Simulation summary

## AgPtO2 (P2/m)
r²SCAN results
enthalpy of formation: -0.5 eV atom⁻¹